Calculated properties

[LAK on r2SCAN geometries] In2O3 (amorphous), In atom (bonded to 6 O; to 7 O without the defect; 3.52 Å from the defect) at an O vacancy (charge +2; the missing O was bonded to 3 In; nearest metals In at 2.1 Å, In at 2.5 Å, In at 3.3 Å, In at 3.4 Å and In at 3.5 Å) (remark: such values missed their lab check, which had only other elements; a learned potential made the glass; includes a lasting rearrangement of the glass): quadrupole coupling C_Q of ¹¹⁵In = -153 MHz